{"compound": "H adatom layer on the Si/Ti-terminated TiSi₂(131) slab (Strukturbericht C54, bulk lattice parameters a < b < c)", "system": "1.11 nm² of surface per periodic cell", "method": "harmonic free energies on RPBE//rev-vdW-DF2", "remark": "not checked against measurements; rough, and ignores reactions", "steady coverage at thermodynamic equilibrium under 10 Pa H₂ at 200 °C [per nm²]": 0.0, "steady coverage at thermodynamic equilibrium under 10 Pa H₂ at 300 °C [per nm²]": 0.0, "steady coverage at thermodynamic equilibrium under 10 Pa H₂ at 400 °C [per nm²]": 0.0}
{"compound": "overlayer of Cl atoms on the mixed Ni/Si termination of NiSi(010) (axes chosen so that b < a < c)", "system": "1.16 nm² of surface per periodic cell", "method": "harmonic free energies on RPBE//rev-vdW-DF2", "remark": "not checked against measurements; rough, and ignores reactions", "steady coverage at thermodynamic equilibrium under 10 Pa Cl₂ at 200 °C [per nm²]": 6.9, "steady coverage at thermodynamic equilibrium under 10 Pa Cl₂ at 300 °C [per nm²]": 6.9, "steady coverage at thermodynamic equilibrium under 10 Pa Cl₂ at 400 °C [per nm²]": 6.9}
{"compound": "layer of Cl adatoms on the (110) surface of RuAl with mixed Al-Ru termination", "system": "1.01 nm² of surface per periodic cell", "method": "harmonic free energies on rev-vdW-DF2", "remark": "not checked against measurements; rough, and ignores reactions", "steady coverage at thermodynamic equilibrium under 10 Pa Cl₂ at 200 °C [per nm²]": 9.9, "steady coverage at thermodynamic equilibrium under 10 Pa Cl₂ at 300 °C [per nm²]": 9.9, "steady coverage at thermodynamic equilibrium under 10 Pa Cl₂ at 400 °C [per nm²]": 7.9}
{"compound": "NH₃-covered Ru(10-11)", "system": "0.93 nm² of surface per periodic cell", "method": "harmonic free energies on r2SCAN+rVV10//rev-vdW-DF2", "remark": "rough, and ignores reactions", "steady coverage at thermodynamic equilibrium under 10 Pa NH₃ at 200 °C [per nm²]": 2.2, "steady coverage at thermodynamic equilibrium under 10 Pa NH₃ at 300 °C [per nm²]": 1.1, "steady coverage at thermodynamic equilibrium under 10 Pa NH₃ at 400 °C [per nm²]": 0.0}